Calculated properties

optB88-vdW predicts that hexagonal ZrWC<sub>2</sub> (space group P-6m2) (ε = +2.4% along [1-100], all other strain components zero) has a DOS within ~0.2 eV of E<sub>F</sub> of 0.633 states/eV per atom and a Fermi velocity averaged over the Fermi surface of 3.031 10⁵ m/s.
DFT (PBEsol) predicts that an isolated sheet of rhenium selenide sulfide (ReSeS) (in the TaSeS lattice) has a DOS within ~0.2 eV of E<sub>F</sub> of 0.698 states/eV per atom.
rSCAN predicts that a sheet of TaMoSe3Te has a DOS within ~0.2 eV of E<sub>F</sub> of 0.480 states/eV per atom.
DFT (r2SCAN) predicts that tetragonal Sr<sub>2</sub>NbSnO<sub>6</sub> (space group I4/m) has a DOS within ~0.2 eV of E<sub>F</sub> of 0.168 states/eV per atom.
revTPSS gives Au (space group Im-3m) (remark: doubtful) a DOS within ~0.2 eV of E<sub>F</sub> of 0.278 states/eV per atom.
DFT (PBEsol) gives Ge (space group Ia-3) (-3% biaxial strain in the (111) plane) a DOS within ~0.2 eV of E<sub>F</sub> of 0.214 states/eV per atom, a strain-induced change in total energy of 16.64 meV atom⁻¹ and a mean in-plane stress (negative in compression) of -4.290 GPa.
GFN1-xTB (tight binding) gives trigonal TaSi<sub>4</sub>C<sub>3</sub>Ge<sub>2</sub> (space group P3m1) (at p = 1 GPa) a DOS within ~0.2 eV of E<sub>F</sub> of 0.411 states/eV per atom.
DFT (PBE) gives B2 nickel monoaluminide a DOS within ~0.2 eV of E<sub>F</sub> of 0.422 states/eV per atom and a Fermi velocity averaged over the Fermi surface of 7.313 10⁵ m/s.
WC predicts that tetragonal LuIn<sub>2</sub>Ga (space group P4/mmm) (ε = +1.6% along [100], all other strain components zero) has a DOS within ~0.2 eV of E<sub>F</sub> of 0.395 states/eV per atom and a Fermi velocity averaged over the Fermi surface of 7.529 10⁵ m/s.
DFT (PBEsol) predicts that Ti2WMoSi4 (space group Pmm2) (+3% biaxial strain in the (001) plane) has a DOS within ~0.2 eV of E<sub>F</sub> of 0.430 states/eV per atom, a strain-induced change in total energy of 25.54 meV atom⁻¹ and a mean in-plane stress (negative in compression) of 9.359 GPa.
DFT (r2SCAN) gives hexagonal zirconium(III) nitride (ZrN) (space group P6<sub>3</sub>/mmc) (+0.5% uniaxial deformation along [0001]) a DOS within ~0.2 eV of E<sub>F</sub> of 0.324 states/eV per atom, a Fermi velocity averaged over the Fermi surface of 4.910 10⁵ m/s, a strain-induced change in total energy of 0.465 meV atom⁻¹ and a uniaxial stress σ (positive in tension) of 2.396 GPa.
r²SCAN+rVV10 predicts that tetragonal TiTaNbC<sub>3</sub> (space group I4mm) has a DOS within ~0.2 eV of E<sub>F</sub> of 0.317 states/eV per atom.
DFT (PBEsol) gives cubic BeHgF<sub>3</sub> (space group Pm-3m) a DOS within ~0.2 eV of E<sub>F</sub> of 0.335 states/eV per atom.
DFT-LDA gives rhombohedral GaAlNSb (space group R3m) a DOS within ~0.2 eV of E<sub>F</sub> of 0.212 states/eV per atom and a Fermi velocity averaged over the Fermi surface of 10.29 10⁵ m/s.
DFT (PBEsol) gives monoclinic Fe<sub>4</sub>CoPd (space group Pm) (in the Fe<sub>4</sub>CoNi lattice) a DOS within ~0.2 eV of E<sub>F</sub> of 0.901 states/eV per atom, an electron spin polarization in an energy window around E<sub>F</sub> of -8.16 % and a largest local magnetic moment (spin contribution) of 2.521 μ_B.
AM05 predicts that Ta2NbMoP4 (space group P3m1, trigonal) (+4.5% biaxial strain in the (0001) plane) has a DOS within ~0.2 eV of E<sub>F</sub> of 0.275 states/eV per atom, a strain-induced change in total energy of 52.95 meV atom⁻¹ and a mean in-plane stress (negative in compression) of 11.96 GPa.
rev-vdW-DF2 gives InBP2 (space group P-6m2) (on the lattice of GaBP2) a DOS within ~0.2 eV of E<sub>F</sub> of 0.098 states/eV per atom.
DFT (r2SCAN) gives tetragonal BaCuRuAs<sub>2</sub> (space group I-4m2) (biaxially strained by +1% in the (001) plane) a DOS within ~0.2 eV of E<sub>F</sub> of 0.657 states/eV per atom, a strain-induced change in total energy of 1.251 meV atom⁻¹ and a mean in-plane stress (negative in compression) of 0.979 GPa.
DFT (PBEsol) predicts that cubic niobium(IV) carbide (biaxially strained by +2.25% in the (001) plane) has a DOS within ~0.2 eV of E<sub>F</sub> of 0.387 states/eV per atom and a Fermi velocity averaged over the Fermi surface of 7.775 10⁵ m/s.
DFT (PBE) gives hexagonal molybdenum mononitride (MoN) (space group P6<sub>3</sub>/mmc) a DOS within ~0.2 eV of E<sub>F</sub> of 0.399 states/eV per atom and an E − E(P63mc) of 11.37 meV atom⁻¹.
revPBE+D3(BJ) predicts that rock-salt AlAs (space group Fm-3m) has a DOS within ~0.2 eV of E<sub>F</sub> of 0.366 states/eV per atom and a Fermi velocity averaged over the Fermi surface of 7.645 10⁵ m/s.
revPBE+D3(BJ)+U predicts that an isolated sheet of SnCuO<sub>2</sub> (+1.2% in-plane uniaxial strain perpendicular to the shortest lattice vector) (remark: doubtful) has a DOS within ~0.2 eV of E<sub>F</sub> of 0.313 states/eV per atom.
DFT (PBEsol) gives Ba2PdO3 (space group Immm) (+3% biaxial strain in the (001) plane) a DOS within ~0.2 eV of E<sub>F</sub> of 0.185 states/eV per atom, a strain-induced change in total energy of 17.46 meV atom⁻¹ and a mean in-plane stress (negative in compression) of 5.147 GPa.
DFT (r2SCAN) predicts that trigonal NbWSSe<sub>3</sub> (space group P3m1) ((0001)-plane biaxial strain: +3%, cell clamped out of plane) has a DOS within ~0.2 eV of E<sub>F</sub> of 0.500 states/eV per atom.
DFT (PBEsol) predicts that NiSc2O4 (space group I4/mmm) has a DOS within ~0.2 eV of E<sub>F</sub> of 0.209 states/eV per atom, an electron spin polarization in an energy window around E<sub>F</sub> of -46.81 % and a largest local magnetic moment (spin contribution) of 0.448 μ_B.
DFT (PBE) predicts that tetragonal La<sub>2</sub>VCrO<sub>6</sub> (space group P4/mmm) has a DOS within ~0.2 eV of E<sub>F</sub> of 0.341 states/eV per atom, an electron spin polarization in an energy window around E<sub>F</sub> of 53.81 % and a largest local magnetic moment (spin contribution) of 2.623 μ_B.
DFT (r2SCAN) gives orthorhombic SrGa<sub>2</sub>Al<sub>2</sub> (space group Imm2) a DOS within ~0.2 eV of E<sub>F</sub> of 0.208 states/eV per atom.
DFT (PBEsol) gives tetragonal vanadium disilicide (VSi<sub>2</sub>) (space group I4/mmm) a DOS within ~0.2 eV of E<sub>F</sub> of 0.413 states/eV per atom and a Fermi velocity averaged over the Fermi surface of 4.951 10⁵ m/s.
BLYP predicts that TaW7 (space group C2/m) has a DOS within ~0.2 eV of E<sub>F</sub> of 0.415 states/eV per atom.
AM05 predicts that orthorhombic CuZnTe<sub>2</sub> (space group Pmc2<sub>1</sub>) has a DOS within ~0.2 eV of E<sub>F</sub> of 0.578 states/eV per atom.
DFT (r2SCAN) predicts that monoclinic CuZr (space group Cm) (biaxially strained by -1% in the (001) plane) has a DOS within ~0.2 eV of E<sub>F</sub> of 0.888 states/eV per atom, a strain-induced change in total energy of 1.893 meV atom⁻¹ and a mean in-plane stress (negative in compression) of -1.622 GPa.
PW91 predicts that B2 cobalt monosilicide has a DOS within ~0.2 eV of E<sub>F</sub> of 0.824 states/eV per atom, an electron spin polarization in an energy window around E<sub>F</sub> of -57.27 % and a largest local magnetic moment (spin contribution) of 0.608 μ_B.